Computed values

Sn2GeSe6 in P-31m; LDA; V/N 24 Å³/atom
Pt3S2Se4 in P3m1; PBE+D3(BJ); V/N 19 Å³/atom